| compound | system | functional | remark | nuclear quadrupole coupling constant C_Q of ¹⁷O [MHz] | electric field gradient asymmetry parameter |
|---|---|---|---|---|---|
| amorphous InGaZnO4 of low density (5.24 g/cm³) | O atom (bonded to 2 Ga and 1 Zn at 1.83 to 1.97 Å), defect-free, quenched sample 2 | DFT-r2SCAN | such values missed their lab check; a learned potential made the glass | 5.65 | 0.19 |